Pd₃Te₄ (No. 166) | r²SCAN+rVV10 | Re(ε) at 633 nm: -18 | imaginary permittivity ε″ at 633 nm: 17
InPdMg₆ (No. 123) | r2SCAN | Re(ε) at 633 nm: -23 | imaginary permittivity ε″ at 633 nm: 17
Au₃MgBa₄ (No. 25) | r2SCAN | Re(ε) at 633 nm: -5.8 | imaginary permittivity ε″ at 633 nm: 6.9
Ga₂Cu₂Zr (No. 139) | r2SCAN | Re(ε) at 633 nm: -0.33 | imaginary permittivity ε″ at 633 nm: 15
Ga₂Zr (No. 65) | r2SCAN | Re(ε) at 633 nm: 3.7 | imaginary permittivity ε″ at 633 nm: 25
dizirconium carbide (No. 136) | r2SCAN | Re(ε) at 633 nm: 4.3 | imaginary permittivity ε″ at 633 nm: 11
AlZnBa (No. 63) | r²SCAN+rVV10 | Re(ε) at 633 nm: -3.3 | imaginary permittivity ε″ at 633 nm: 13
NiFeGe₄ (No. 140) | r2SCAN | Re(ε) at 633 nm: 1.7 | imaginary permittivity ε″ at 633 nm: 27
Sr2AuP2 (C2/m) | r²SCAN+rVV10 | Re(ε) at 633 nm: 11 | imaginary permittivity ε″ at 633 nm: 9.3
MgVCo2 (P4/mmm) | r2SCAN | Re(ε) at 633 nm: 6.6 | imaginary permittivity ε″ at 633 nm: 34
PtCaAs (No. 187) | r2SCAN | Re(ε) at 633 nm: -6.6 | imaginary permittivity ε″ at 633 nm: 11
Ga₂Rh₂Ba (No. 139) | r2SCAN | Re(ε) at 633 nm: -4.4 | imaginary permittivity ε″ at 633 nm: 19
MgRh5In4 (P4/mmm) | r2SCAN | Re(ε) at 633 nm: -1.2 | imaginary permittivity ε″ at 633 nm: 18
Cu₃Ca₂Ge (No. 194) | r2SCAN | Re(ε) at 633 nm: -2.6 | imaginary permittivity ε″ at 633 nm: 15
Nb4ZnGe (P4/mcc) | r2SCAN | Re(ε) at 633 nm: 0.37 | imaginary permittivity ε″ at 633 nm: 28
PtAcH₂ (No. 166) | r2SCAN | Re(ε) at 633 nm: -3.2 | imaginary permittivity ε″ at 633 nm: 4.4
MgY₂S₃ (No. 139) | r2SCAN | Re(ε) at 633 nm: 2.9 | imaginary permittivity ε″ at 633 nm: 3.0
Ba5GeBr5 (C2/m) | r²SCAN+rVV10 | Re(ε) at 633 nm: 2.5 | imaginary permittivity ε″ at 633 nm: 3.2
SrCa2Ag2 (I4/mmm) | r2SCAN | Re(ε) at 633 nm: -10 | imaginary permittivity ε″ at 633 nm: 6.3
GaMg₅ (No. 187) | r2SCAN | Re(ε) at 633 nm: -33 | imaginary permittivity ε″ at 633 nm: 14
CuIrHfMg (No. 216) | r2SCAN | Re(ε) at 633 nm: -0.12 | imaginary permittivity ε″ at 633 nm: 9.6
La4Bi2N2S (C2/m) | r²SCAN+rVV10 | Re(ε) at 633 nm: 11 | imaginary permittivity ε″ at 633 nm: 4.1
BaCa2LaIr (P4/mmm) | r2SCAN | Re(ε) at 633 nm: 1.5 | imaginary permittivity ε″ at 633 nm: 14
zirconium (No. 72) | r2SCAN | Re(ε) at 633 nm: -2.7 | imaginary permittivity ε″ at 633 nm: 30
AlRu₆Ta₅ (No. 71) | r2SCAN | Re(ε) at 633 nm: 12 | imaginary permittivity ε″ at 633 nm: 30
Sc2MgNb (Cmmm) | r2SCAN | Re(ε) at 633 nm: -4.0 | imaginary permittivity ε″ at 633 nm: 19
Ta3IrN (Cmcm) | r2SCAN | Re(ε) at 633 nm: 0.96 | imaginary permittivity ε″ at 633 nm: 24
Pa₄BaO₁₀ (No. 139) | r2SCAN | Re(ε) at 633 nm: 3.7 | imaginary permittivity ε″ at 633 nm: 0.72
Ni3Cu (P4/mmm) | r2SCAN | Re(ε) at 633 nm: -14 | imaginary permittivity ε″ at 633 nm: 20
Ni₈HfY₃ (No. 160) | r2SCAN | Re(ε) at 633 nm: -13 | imaginary permittivity ε″ at 633 nm: 29
ZnAg₇Mg₂Sb₂ (No. 65) | r2SCAN | Re(ε) at 633 nm: -8.0 | imaginary permittivity ε″ at 633 nm: 18
LaRhAg2 (I4/mmm) | r2SCAN | Re(ε) at 633 nm: 14 | imaginary permittivity ε″ at 633 nm: 17